Simulation summary

V5Co8 in R-3m
functional: r²SCAN
states at the Fermi level: 0.75 per eV per atom

HoCo2In in Pmma
functional: r²SCAN
states at the Fermi level: 0.54 per eV per atom

Ru3ZnAl4 in P4/mmm
functional: r²SCAN
states at the Fermi level: 0.28 per eV per atom

YCoZn4 in Pmma
functional: r²SCAN
states at the Fermi level: 0.47 per eV per atom